alpha-Si3N4 in P31c, As on N's site, on the 6c site with 3 Si neighbours at a mean 1.73 Å by DD-RSH-CAM (remark: this charge state isn't settled) => d_min(As–Si), q = 0 2.15 Å, off-center displacement of As (charge state 0) 0.77 Å, d_min(As–Si), q = -2 2.16 Å, off-center displacement of As (charge state -2) 0.60 Å, d_min(As–Si), q = -4 2.34 Å, off-center displacement of As (charge state -4) 2.04 Å
3C-SiC, arsenic-on-carbon substitution by HSE06 => d_min(As–Si), q = +1 2.19 Å, off-center displacement of As (charge state +1) 0.00 Å
Si, arsenic at an interstitial site by DD-RSH-CAM => d_min(As–Si), q = +1 2.35 Å, d_min(As–Si), q = 0 2.28 Å, d_min(As–Si), q = -1 2.22 Å